DFT results

With PBEsol on HSE06 geometries, we obtain for a defect pair of an aluminum-site vacancy and hafnium substituting for aluminum in alpha-aluminum oxide (charge +2, spin 2, about C1 symmetry, nucleus: O with 3 Al at 1.89 to 1.96 Å, 3.22 Å from the atom with the most spin) (remark: the ground state is unsure) an isotropic ¹⁷O hyperfine coupling a of -7.22 MHz, an axial ¹⁷O hyperfine coupling b (A∥ = a + 2b) of -24.0 MHz, a quadrupole coupling eQVzz/h of ¹⁷O of -9.49 MHz and a net spin on the atom (in its Voronoi cell) of 0.639 electrons. Calculations on a defect pair of tungsten substituting for hafnium and strontium substituting for hafnium in HfZrO4 (HZO) [Pc, No. 7] (polar orthorhombic phase, Hf and Zr in alternate (001) planes, charge +1, spin 1/2, about C1 symmetry, nucleus: O with 1 Hf at 2.08 Å, 1 O at 2.08 Å, 1 Zr at 2.10 Å and 1 Sr at 2.32 Å, with the most spin) with r²SCAN on HSE06 geometries (remark: this charge is never the stable one; in a test radical the isotropic part was over 25% off the all-electron value) yield an isotropic ¹⁷O hyperfine coupling a of -85.6 MHz and an axial ¹⁷O hyperfine coupling b (A∥ = a + 2b) of -91.3 MHz.